Compound  Symmetry  System  Method  Remark  Refractive index n  Birefringence  experiment
ZnTm2BaO5  Pnma  -  r2SCAN+D3  of the electrons alone, at long wavelengths  2.05  0.0173  -
Nb2CaO6  Pbcn  -  r2SCAN0  of the electrons alone, at long wavelengths  1.98  0.0897  refractive index = 2.18 (fersmite, single crystal, greatest principal value)
rock-salt PbTe  Fm-3m  -  PBEsol  of the electrons alone, at long wavelengths  5.51  0.000  refractive index = 5.5 (infrared, over 3.5-40 um)
chalcostibite CuSbS2  Pnma  -  PBE  of the electrons alone, at long wavelengths  3.76  0.239  -
zinc-blende ZnSe  F-43m  -  revPBE  of the electrons alone, at long wavelengths  2.69  0.000  refractive index = 2.4 (at 2500 nm)
tetragonal spinel NbZnLiO4  -  -  PBE+D3  of the electrons alone, at long wavelengths  2.13  0.0528  -
Al2ZnO4 spinel  Fd-3m  -  revPBE  of the electrons alone, at long wavelengths  1.87  0.000  refractive index = 1.78 (gahnite, at 589 nm)
X2-Y2SiO5  -  at the r²SCAN equilibrium geometry  r2SCAN with independent particles and r2SCAN's gap, at long wavelengths  -  1.83  0.0262  refractive index = 1.8 (monoclinic C, single crystal)